First-principles data

compound & symmetry & case & experiment & theory & remark & result \\
\hline
NaO2Cl & C2/c & (110) surface, 12.9 Å film & - & HISS & - & ionization energy 6.3 eV \\
PdCuGa & - & (100) slab, ~8 Å thick, outermost Cu replaced by Ag & - & DFT (PBEsol) & - & average distance from each atom to its closest neighbor 2.563 Å; vertical height h between the lowest and highest atoms 7.058 Å; minimum distance d_min from a substitution site to any atom in the rest of the slab 2.686 Å \\
V2Pd3Au3 & Fmmm & - & - & HSEsol & doubtful: it includes the strain energy of another functional's geometry & mixing enthalpy with respect to Pm-3m VPd3 and Pm-3m VAu3 -81.39 meV per atom \\
YPt3Ni2 & P6/mmm & - & - & AM05 & - & DOS near E_F (about ±0.4 eV) 0.880 states/eV per atom \\
In2Al4As3Sb3 & P1 & S_As (next to 3 Al and 1 In), on 1 of 6 sublattice sites & - & hybrid DFT (HSE06) & - & ΔE_sub 0.6 eV \\
HfSe3 & P21/m & - & - & MS0 & - & DOS near E_F (about ±0.4 eV) 0.063 states/eV per atom \\
SrAsH & R3m & - & - & hybrid DFT (HSE06) & - & theoretical largest energy gap near the Fermi level 1.330 eV; theoretical HOMO-LUMO gap 1.330 eV \\
InGa6P7 & Imm2 & neutral P vacancy (site 4 of 4), 28-atom cell, from the pure elements & - & WC & doubtful: it includes the strain energy of another functional's geometry & defect formation energy 2.4 eV \\
(100)-oriented Cd3STe2 surface & Imm2 & 11.1 Å slab & - & DFT-LDA & - & ionization energy 5.6 eV \\
Sc4Al4SO11 & P1 & middle pair & - & CHGNet 0.3.0 (machine-learned potential) & - & pairwise interaction energy ΔE_int (positive = repulsive) -0.366 eV \\
ordered Cd0.25Hg0.25Zn0.5Te & Cm & Al_Hg, on 1 of 4 sublattice sites & - & DFT (r2SCAN) & doubtful & ΔE_sub 0.3 eV \\
PdAu2Cu4Sn5 & P3m1 & Li_Cu (site 1 of 4), on 1 of 12 sublattice sites & - & hybrid DFT (HSE06) & - & DOS near E_F (about ±0.4 eV) 0.333 states/eV per atom \\
ordered Sc0.875In0.125N & Pmmm & neutral V_N (site 5 of 5), 32-site supercell, all Δμ = 0 relative to the elemental phases & - & DFT (PBEsol) & - & defect formation energy 2.2 eV \\
(11-20)-oriented Au3Ag2In surface & P-6m2 & 8.9 Å slab & - & hybrid DFT (HSE06) & doubtful: it includes the strain energy of another functional's geometry & surface energy 0.7 J m⁻² \\
YSc6N7 & Immm & As_N (site 4 of 4), on 1 of 14 sublattice sites & - & DFT (PBEsol) & - & ΔE_sub 4.0 eV \\
(110)-oriented ordered Hf0.8Zr0.2C surface & I4/mmm & 9.2 Å slab & - & hybrid DFT (HSE06) & - & DOS near E_F (about ±0.2 eV) 0.102 states/eV per atom \\
(010)-oriented ordered Hf0.5Zr0.5WC2 surface & C2/m & 4.7 Å slab & - & DFT (r2SCAN) & - & surface energy 3.1 J m⁻² \\
ordered ZnS0.5Te0.5 & Cm & Se_Te (site 2 of 3), on 1 of 9 sublattice sites & undoped ZnS0.5Te0.5 (alloy): band gap 2.36 eV & hybrid DFT (HSE06) & - & theoretical largest energy gap near the Fermi level 1.268 eV; theoretical HOMO-LUMO gap 1.268 eV \\
CsCuSe & Cmcm & (100) surface, 5.4 Å film & - & hybrid DFT (HSE06) & - & theoretical min. direct gap 2.215 eV \\
Ba8Au5Ag & I-4 & neutral Ag_Au (site 1 of 2), simulation box of 28 atoms & - & OFR2 & - & DOS near E_F (about ±0.4 eV) 0.821 states/eV per atom \\
Ba2CdH6 & I4/mmm & Zn substituting for Cd, 1 in 5 & - & HISS & - & theoretical largest energy gap near the Fermi level 2.796 eV; theoretical HOMO-LUMO gap 2.796 eV \\
ordered W0.5Mo0.5Se2 & P-6m2 & Fe_W, on 1 of 4 sublattice sites & - & DFT (r2SCAN) & - & total magnetic moment per cell 2 μB; highest spin magnetic moment among all atomic sites 2.550 μB \\
TaNbMo10 & C2/m & - & - & hybrid DFT (HSE06) & - & ΔE_f -0.1 eV per atom \\
ScSe & P63/mmc & neutral B interstitial, 36-atom cell, Sc-rich & - & DFT-LDA & doubtful: it includes the strain energy of another functional's geometry & defect formation energy 2.8 eV \\